DFT results

Formula; Space group; Functional; Remark; Formation energy [eV per atom]
hexagonal Al3 Cu1; P63/mmc, no. 194; hybrid DFT (HSE06); doubtful: it includes the strain energy of another functional's geometry; 0.06
ZrSn4S7Se3; P3m1; rev-vdW-DF2; -; -0.68
YNiGe2; Cmcm; MACE-MPA-0 (machine-learned potential); -; -0.71
Ta4Co3; P6/mmm; MACE-MPA-0 (machine-learned potential); -; -0.19
cubic Au2 Ga3 Zn1; Pn-3m, no. 224; DFT-PBEsol; -; -0.22
orthorhombic Ba1 In5 Pd2; Immm, no. 71; PET-OMat-S (machine-learned potential); -; -0.50
monoclinic Fe1 H1 O1 Se1; Pm, no. 6; DFT-PBEsol; -; -0.59
tetragonal Ba1 Fe1 La1 O6 Ta1; I-4, no. 82; MS2; -; -2.87